According to HSE06 on r²SCAN geometries, an In atom (bonded to 6 O; 3.56 Å from the defect) at an O vacancy holding two H (charge 0; as two H on metals; the missing O was bonded to 2 In and 2 Ga; nearest metals In at 1.9 Å, Ga at 2.1 Å, In at 2.1 Å, Ga at 2.9 Å and Ga at 3.4 Å) in amorphous In-Ga-O with In:Ga = 2:1 (remark: such values missed their lab check, which had only other elements; a learned potential made the glass; includes a lasting rearrangement of the glass) has a ¹¹⁵In quadrupole coupling C_Q (eQV_zz/h) of -220 MHz. According to LAK on r²SCAN geometries, an In atom (bonded to 5 O; 3.63 Å from the defect) at an O vacancy holding two H (charge 0; as two H on metals; the missing O was bonded to 3 In; nearest metals In at 2.0 Å, In at 2.3 Å, In at 2.5 Å, Zn at 2.9 Å and In at 3.4 Å) in amorphous In-Zn-O with In:Zn = 5:1 (remark: such values missed their lab check, which had only other elements; a learned potential made the glass) has a ¹¹⁵In quadrupole coupling C_Q (eQV_zz/h) of -110 MHz.